Computed values

Task: estimate the PET-MAD-S 1.6 (machine-learned potential) result for CdZn<sub>4</sub>S<sub>3</sub>Se<sub>2</sub> in I-4m2 (remark: without LO-TO splitting).
Answer: highest phonon wavenumber at q = 0 (without LO–TO splitting) 310 cm⁻¹

Task: estimate the mBJ result for Rb<sub>3</sub>KCu<sub>2</sub>Sb<sub>2</sub> in Pm.
Answer: conduction-band effective mass 0.52 m0

Task: estimate the r2SCAN+SOC result for lanthanum zirconate in Fd-3m ((111)-plane biaxial strain: +2.4%).
Answer: conduction-band effective mass 1.07 m0

Q: What does GGA-PBEsol give for InGaSb<sub>2</sub> in P4/mmm?
A: The bulk elastic modulus is 60 GPa.

Q: What does BLYP give for CsAgCdS<sub>2</sub> in I-4m2 (remark: without LO-TO splitting)?
A: The highest phonon wavenumber at q = 0 (without LO–TO splitting) is 220 cm⁻¹.

Task: estimate the HSE result for BaCrF<sub>6</sub> in Fm-3m (120° spiral magnetic order) (remark: doubtful: it includes the strain energy of another functional's geometry).
Answer: relative energy (ferromagnetic start = 0) -815.5 meV per Cr atom

Q: What does HSE give for MnCoP in P-62m?
A: The magnetic moment per atom is 1.56 μ_B/atom.
In the lab, MnCoP (Pnma) shows a saturation moment per atom of 1 μB (approximate).

Q: What does MACE-MPA-0 (machine-learned potential) give for PbGeAs<sub>2</sub> in I-42d (remark: doubtful: it relaxed to a cell whose proportions differ from the given one's by over 8%)?
A: The V/N is 27.8 A^3/atom.

Q: What does rSCAN give for Cu2ZnGeSe4 in Pmn21 (remark: doubtful: the gap is so narrow that the bands may be inverted)?
A: The conduction-band effective mass is 0.06 m0.

Task: estimate the evGW0@r2SCAN result for Zr2N2O in I4/mmm (+3% biaxial strain in the (100) plane, other dimensions held).
Answer: calculated minimum direct energy gap 3.122 eV

Q: What does GGA-PBEsol give for PdCu2In2 in R-3m?
A: The DOS within ~0.2 eV of E<sub>F</sub> is 0.260 states/eV per atom.

Task: estimate the SevenNet-l3i5 (machine-learned potential) result for La<sub>4</sub>Pt<sub>2</sub>Pd<sub>2</sub>As<sub>3</sub>P in Cm (Cm atomic arrangement).
Answer: formation enthalpy -1.32 eV atom⁻¹

Task: estimate the HSE06+D3(BJ) result for HfZrTiTe<sub>6</sub> in Cm.
Answer: calculated bandgap energy 0.00 eV

Q: What does AK13 give for MgZn<sub>3</sub>SeTe<sub>3</sub> in P3m1?
A: The one-third of the trace of the high-frequency dielectric tensor is 5.908 and the directionally averaged long-wavelength refractive index is 2.431.

Task: estimate the r²SCAN result for Pu2SOCl2 in P-4m2.
Answer: V/N 21.9 A^3/atom

Task: estimate the r²SCAN result for MgZr3N4 in Pm-3m.
Answer: DOS within ~0.2 eV of E<sub>F</sub> 0.162 states/eV per atom, Hill shear modulus 172.7 GPa, VRH-averaged elastic modulus E 419.4 GPa, C12 120.8 GPa, C44 164.8 GPa and transverse sound velocity v<sub>t</sub> of the polycrystalline aggregate 5.241 km/s

Q: What does PET-MAD-S 1.6 (machine-learned potential) give for BaAg4Sb2 in R-3m?
A: The lowest Γ-point phonon frequency excluding acoustic modes (imaginary reported as negative) is 37.60 cm⁻¹.

Task: estimate the PBEsol+DMFT result for Mn<sub>2</sub>Co<sub>4</sub>SiGe in P4/mmm ((001)-plane biaxial strain: +1%).
Answer: maximum long-time d-shell magnetic moment in the paramagnetic phase 3.421 μB and maximum equal-time d-shell moment 3.597 μB

Task: estimate the PET-OMat-S (machine-learned potential) result for Sr<sub>3</sub>NiSb<sub>2</sub>O<sub>9</sub> in P-3m1.
Answer: lowest Γ-point phonon frequency excluding acoustic modes (imaginary reported as negative) -108.7 cm⁻¹

Task: estimate the r2SCAN+rVV10 result for Ru5Ge2Si3 in P2/m (remark: doubtful: it includes the strain energy of another functional's geometry).
Answer: formation enthalpy -0.49 eV atom⁻¹

Q: What does r²SCAN give for Ga<sub>2</sub>GeN in P6<sub>3</sub>/mmc (pressure: 9 GPa)?
A: The DOS within ~0.2 eV of E<sub>F</sub> is 0.286 states/eV per atom.

Q: What does LDA give for KRbCs4Sb2 in P-6m2, #187?
A: The calculated bandgap energy is 0.23 eV.

Task: estimate the CHGNet 0.3.0 (machine-learned potential) result for Cd2K2STeSe in Cm, #8 (+0.75% isotropic strain within the (001) plane).
Answer: strain energy per atom 0.171 meV per atom and avg. in-plane stress (+ = tension) 0.113 GPa

Task: estimate the r2SCAN+rVV10 result for Hg6S2SeTe3 in Pmmm.
Answer: formation enthalpy -0.06 eV atom⁻¹